When rhombohedral magnesium hafnate (R3̄) (wavelength: 213, thickness: 1200, diameter: 40, bias: 3, gap: HSE06, bands: semilocal, hole mobility: 2) is calculated with a photodiode's simulation (drift-diffusion from r2SCAN and HSE06, with an input set by hand) (remark: with an input set by hand), the QE at 213 nm is 0.00 % and the bandwidth × quantum efficiency is 0.00 GHz.